NbMoN2 (space group P-6m2) by PET-MAD-S 1.6 (machine-learned potential) => atomic volume 10.4 Å^3/atom
RuCo3NiSi10 (space group #8), +1% uniaxial strain along [010] by r²SCAN => maximum first-shell bond length around ruthenium 2.438 Å, average transverse strain -0.338 %
LiNiGa2 (space group #225) by PBEsol => formation energy -0.42 eV atom⁻¹
AgZrS2 (space group #160), on the lattice of LiZrS2 by PBE => avg. NN distance r_NN 2.595 Å, average distance from the Ag site to its 6 nearest neighbors 2.711 Å